DFT results

| compound | system | theory | remark | estimated outward kinetic energy of the ejected MoCl after a recoil of 11 eV [eV] |
|---|---|---|---|---|
| initially bare Mo(100), then modified (added Cl: 7.6 per nm²) | recoil ejection of MoCl from the surface, kick along the outward normal to the group MoCl as a whole with ligands that it shared with its neighbours, which has 9 Mo-Mo, 1 Mo-Cl and 1 Cl-Mo bonds to the surface and whose Mo lies 2.03 Å below the highest atom, 0.79 nm² cell at 0 K | r2SCAN molecular dynamics | not checked against measurements | 2.77 |